normal spinel MgAl2O4 was studied in DFT-r2SCAN (remark: the highest polar mode's), where its TO phonon at Γ equals 675 cm⁻¹.

rock-salt EuTe was studied in r2SCAN+D3 (remark: the same as without the splitting, since it is a metal in r²SCAN+D3), where its highest phonon at Γ with LO-TO splitting equals 115 cm⁻¹. In the lab, EuTe (phase not stated) shows a zone-centre LO phonon of 145 cm⁻¹ (1.8 K, resonant Raman scattering).

Within DFT (LDA), matlockite-type BaClF (P4/nmm) is found to have a lattice constant a of 4.282 Å and a lattice constant c of 7.042 Å. In experiments on it, a = 4.39, c = 7.23 Å (E0_1 type).

CeNi2Al3 (P6/mmm, hexagonal) was studied in AM05, where its volume equals 15.8 Å³ per atom.